First-principles data

[rVV10] ordered In0.625Ga0.375Te0.125Se0.875 (Pm), neutral Ga_Se center (site 4 of 7), 32-atom cell, chemical potentials of the pure elements: formation energy E_f = 2.20 eV
[r2SCAN+rVV10] silver copper iron oxide AgCuFe2O4 (P-6m2): largest local spin magnetic moment μ_spin = 4.053 Bohr magnetons
[HSEsol] SrRuSi3 (I4mm), (100) surface, 4.2 Å film (remark: doubtful: it includes the strain energy of another functional's geometry): surface energy γ = 1.30 J/m^2
[HISS] titanium tungsten tantalum carbide Ti2WTa2C5 (R3m), neutral C_i center, 40-atom supercell: mean density of states in a window of roughly ±0.4 eV centred on EF = 0.164 states/eV per atom
[mBEEF] double perovskite Sr2CoNbO6 (Fm-3m), neutral V_Sr center, 40-atom cell, chemical potentials of the pure elements (remark: doubtful: it includes the strain energy of another functional's geometry): formation energy E_f = 12.69 eV
[PBEsol] ordered Cd0.5Zn0.5S0.5Se0.5 (Pmm2), neutral V_S center (site 1 of 3), 24-atom cell, chemical potentials of the pure elements: formation energy E_f = 2.86 eV
[r2SCAN+rVV10] alpha-V2O5 (Pmmn), Pb substituting for V, 1 in 8: calculated widest band gap in the vicinity of the Fermi level = 1.250 eV, calculated E_gap (HOMO-LUMO) = 1.250 eV [measured: undoped V2O5 (orthorhombic, Pmmn): optical gap 2.2 eV (single crystal, optical absorption edge)]
[r2SCAN] Li9Sb2As (Immm): mean separation ⟨d⟩ between arsenic and its 8 closest neighbors = 2.651 angstrom
[TASK] CsCl-type RuSi (Pm-3m), As_Ru center, 1/16 substitution: mean density of states in a window of roughly ±0.4 eV centred on EF = 0.191 states/eV per atom
[PBEsol] zirconium copper silver silicide Zr2Cu3AgSi4 (C222) (remark: doubtful: it relaxed to a cell whose proportions differ from the given one's by over 8%): cell volume per atom = 14.7 Å³/atom
[HSE06] Ni3Ga2Al intermetallic (P4/mmm), (110)-oriented surface, slab thickness = 8.1 Å (remark: doubtful: it includes the strain energy of another functional's geometry): surface energy γ = 1.41 J/m^2
[MACE-MPA-0 (machine-learned potential)] Ni5CuAu3 intermetallic (Imm2): heat of formation = 0.09 eV/atom